titanium disilicide (space group Fddd), substrate-free layer, 1.24 nm thick, parallel to the (111) plane, shortest axis a, longest axis c, slab of 20 atomic planes terminated by Si on both sides, cut 0.28 Å above the next Si plane, top face carrying an ordered Cl layer at 4.4 atoms nm⁻²; PBEsol on rescaled r²SCAN geometries (remark: not checked against measurements; for the clean film: partly reconstructed from the ideal cut); chlorine adsorption energy ΔE_ads per adatom (referenced to ½ Cl2, negative if favorable, without zero-point correction) -1.96 eV